Calculated properties

| Formula | Symmetry | Functional | Energy of formation [eV/atom] |
|---|---|---|---|
| orthorhombic Sc7Zr2Cl11 | Amm2 | r2SCAN | -1.74 |